Simulation summary

With r²SCAN, we obtain for Li2SiTeO6 (space group R3) a lowest optical phonon frequency at Γ (imaginary shown as negative) of 217.8 cm⁻¹, a one-third of the trace of the high-frequency dielectric tensor of 3.200, a n_∞ (orientational average) of 1.789 and an optical birefringence (extraordinary minus ordinary) of -0.184.
Calculations on MnCa2N2 (space group C2/m) with MACE-MPA-0 (machine-learned potential) yield a lowest optical phonon frequency at Γ (imaginary shown as negative) of 128.9 cm⁻¹.
With r²SCAN, we obtain for GaGeSb (space group P-3m1) a lowest optical phonon frequency at Γ (imaginary shown as negative) of 44.34 cm⁻¹.
Calculations on NbTa3 (space group Immm) (at 8 GPa) with BLYP yield a lowest optical phonon frequency at Γ (imaginary shown as negative) of 98.02 cm⁻¹.
Calculations on Al5GaSb6 (space group C222) with r²SCAN yield a lowest optical phonon frequency at Γ (imaginary shown as negative) of 63.53 cm⁻¹, an average lattice thermal conductivity at 300 K of 39.50 W/(m·K) and an isotropic average of the lattice thermal conductivity tensor at 300 K in the absence of isotopic disorder of 40.46 W/(m·K).
With r²SCAN, we obtain for RbCsS (space group R-3m) a lowest optical phonon frequency at Γ (imaginary shown as negative) of 40.83 cm⁻¹, an average lattice thermal conductivity at 300 K of 1.254 W/(m·K), a lattice thermal conductivity κ_⊥ (normal to c) at 300 K of 1.261 W/(m·K), a lattice contribution to the c-axis thermal conductivity at 300 K of 1.239 W/(m·K) and an isotropic average of the lattice thermal conductivity tensor at 300 K in the absence of isotopic disorder of 1.255 W/(m·K).
With PET-OMAD-S (machine-learned potential), we obtain for Ag2MgGeSe4 (space group I-42m) a lowest optical phonon frequency at Γ (imaginary shown as negative) of 31.82 cm⁻¹.
With GGA-PBEsol, we obtain for In5Mg3Ni4 (space group P-43m) (in the Pt4Mg3In5 lattice) a lowest optical phonon frequency at Γ (imaginary shown as negative) of 68.13 cm⁻¹.
With HISS, we obtain for ordered IrPTe0.75S0.25 (space group R3) (+3% biaxial strain in (0001), no Poisson relaxation) a lowest optical phonon frequency at Γ (imaginary shown as negative) of 100.9 cm⁻¹.
With HSE, we obtain for Rh3La2Ge (space group R-3m) ((0001) plane strained biaxially by -4.5%) a lowest optical phonon frequency at Γ (imaginary shown as negative) of 70.19 cm⁻¹.
With r²SCAN+D3(BJ), we obtain for NbTe2IBr (space group P-1) a lowest optical phonon frequency at Γ (imaginary shown as negative) of 51.18 cm⁻¹.
Calculations on Au6Nb2Ta (space group R-3m) (at p = 8 GPa) with GGA-PBEsol yield a lowest optical phonon frequency at Γ (imaginary shown as negative) of 54.53 cm⁻¹.
Calculations on WTaSe2Te2 (space group P3m1) ((0001) plane strained biaxially by +1%) with r²SCAN+rVV10 yield a lowest optical phonon frequency at Γ (imaginary shown as negative) of 18.97 cm⁻¹.
Calculations on SrAuBi (space group P-6m2) with GGA-PBEsol yield a lowest optical phonon frequency at Γ (imaginary shown as negative) of -31.82 cm⁻¹.
Calculations on Al3Ga4N7 (space group R3m) (in the Sc4Al3N7 lattice) with PET-OMat-S (machine-learned potential) yield a lowest optical phonon frequency at Γ (imaginary shown as negative) of 53.80 cm⁻¹.
With r²SCAN, we obtain for AgPt5 (space group C2/m) a lowest optical phonon frequency at Γ (imaginary shown as negative) of 74.20 cm⁻¹.
With HSE, we obtain for NiPt2Sc (space group P4/mmm) a lowest optical phonon frequency at Γ (imaginary shown as negative) of 118.1 cm⁻¹.
With LDA, we obtain for Pb3Si5 (space group I-42m) a lowest optical phonon frequency at Γ (imaginary shown as negative) of 47.79 cm⁻¹.
With MACE-MPA-0 (machine-learned potential), we obtain for ZrLiSe2 (space group P-3m1) (-0.75% strain applied along the [0001] axis) a lowest optical phonon frequency at Γ (imaginary shown as negative) of 129.0 cm⁻¹.
With GGA-PBEsol, we obtain for Mo2VRh (space group P4/mmm) a lowest optical phonon frequency at Γ (imaginary shown as negative) of 139.9 cm⁻¹.
With GGA-PBEsol, we obtain for potassium peroxodicarbonate (space group R-3c) a lowest optical phonon frequency at Γ (imaginary shown as negative) of 60.37 cm⁻¹.
Calculations on Sn3SSe2 (space group C2/m) with PET-OMat-S (machine-learned potential) yield a lowest optical phonon frequency at Γ (imaginary shown as negative) of -51.16 cm⁻¹.
With r²SCAN, we obtain for beta-Al2TiO5 (space group Cmcm) (+1.2% uniaxial strain along [010]) a lowest optical phonon frequency at Γ (imaginary shown as negative) of 159.5 cm⁻¹, a one-third of the trace of the high-frequency dielectric tensor of 3.855 and a n_∞ (orientational average) of 1.964. In experiments on unstrained Al2TiO5 (Cmcm), the refractive index is 2.025 (at 589 nm, least principal value).
With HSE, we obtain for cubic aluminium nitride (space group F-43m) (sheared by +1.2% between the [001] and [110] axes) a lowest optical phonon frequency at Γ (imaginary shown as negative) of 660.2 cm⁻¹.